Simulation summary

| Crystal | Case | Method | E_vac − EF [eV] |
|---|---|---|---|
| TaCo₂Ni | (0001)-oriented slab, thickness ≈ 12 Å, indices referred to the ordered cell, Ru substituted for the outermost Co | DFT-HSE06 | 5.40 |